PBEsol ΔSCF on r2SCAN+rVV10 geometries gives a C atom (in C7H9Ru; bonded to H, 2 C and Ru; one of 4 alike) of the adsorbed product of the step O-H* + Ru(EtCp)(dmpd) → O-Ru(EtCp)* + Hdmpd (dmpd = 2,4-dimethylpentadienyl) on hydroxylated (-111) face of monoclinic-phase HfO2 bearing 2.3 terminal and 2.3 bridging OH groups per square nanometer (surface concentration Γ = 0.76 nm⁻²) (remark: not checked against measurements; the product may have lower forms) a core-level C 1s binding-energy shift (relative to C bonded to H, 2 C and Ru in gaseous Ru(EtCp)(dmpd), C-C 1.43 Å, C-Ru 2.22 Å) of 0.02 eV.